Simulation summary

At the transition-state theory on r2SCAN+rVV10 level, the reaction Sn-O-H* + Sn(NMe2)4 → Sn-O-Sn(NMe2)3* + HNMe2 (next cycle's ligand exchange; following O-H* + SnCl4 → O-SnCl3* + HCl and then O-SnCl3* + H2O → O-SnCl2(OH)* + HCl and then O-SnCl2(OH)* + H2O → O-SnCl(OH)2* + HCl and then O-SnCl(OH)2* + H2O → O-Sn(OH)3* + HCl; the grafted Sn is bonded to one O and one OH of the surface) on (101)-oriented alpha-cristobalite SiO<sub>2</sub> with a silanol number of 4.9 OH/nm2 (all single silanols) (A<sub>cell</sub> = 1.63 nm²) (remark: this method missed its lab check on barriers; a barrierless path may exist; the products lie above the transition state; the starting surface has a lower form) shows a log10 k for the surface reaction of the adsorbed reactant (k in s⁻¹, 100 °C) of 10.7, a log10 k for the surface reaction of the adsorbed reactant (k in s⁻¹, 200 °C) of 11.3, a log10 k for the surface reaction of the adsorbed reactant (k in s⁻¹, 300 °C) of 11.6 and a log10 k for the surface reaction of the adsorbed reactant (k in s⁻¹, 400 °C) of 11.9.